Simulation summary

Al2SnI2Br4 (P1) by DFT-r2SCAN (remark: doubtful: it includes the strain energy of another functional's geometry) -> energy of mixing from Al2SnI6 and Al2SnBr6 in the R3 structure -1.344 meV/atom